crystal  system  theory  mean length of the bonds involved in the stretch [Å]  bond-parallel Cartesian force constant k∥ between the two bonded atoms [eV/Å²]
low-cristobalite SiO2(101) (single-silanol coverage: 4.9 nm⁻²)  band of the antisymmetric C-H stretch of CH3 bonded to N (the higher in wavenumber of 2 such; 2 modes per cell) at the reacting site before the step O-Hf(C5H5)(NMe2)(OH)* + H2O → O-Hf(C5H5)(OH)2* + HNMe2 (earlier: HfCp(NMe2)3 binds at O-H and loses NMe2 as HNMe2, then H2O replaces the grafted group's NMe2 with OH, releasing HNMe2), slab model with a cell area of 1.6 nm²  r²SCAN+rVV10  1.093  29.8